Calculated properties

NiPt$_5$Co$_2$ (I4/mmm) / EAM (force field) / transverse speed of sound in a polycrystal 2.007 km/s / elastic Debye temperature 283.8 K
Na$_4$Ca$_4$AsP$_3$ (P$\bar{4}$3m) / GGA-PBEsol / transverse speed of sound in a polycrystal 3.262 km/s / elastic Debye temperature 365.2 K